α-cristobalite SiO2(101) with 4.9 single silanols per nm², band of the C-C stretch of CH bonded to two C and Ru (mixed with the bend of CH bonded to two C and Ru; the higher in wavenumber of 2 such; 2 modes per cell) at the reacting site before the step O-Ru(C5H5)* + HCOOH → O-Ru(O2CH)* + CpH (earlier: RuCp2 binds at O-H and loses Cp as CpH), 1.6 nm² cell by DFT-PBEsol => d_avg of the bonds involved in the stretching mode 1.440 Å